Calculations on I* on Co/Si-terminated CoSi(100) bearing 5.1 I* per nm² (1.17 nm² surface supercell) with rev-vdW-DF2 (remark: the layer rearranges into a higher form than its reference, and a lower one may exist; the search may have missed a lower arrangement of the layer) yield a minimum adsorbate–surface I–Co distance of 2.52 angstrom and a minimum adsorbate–surface I–Si distance of 2.85 angstrom.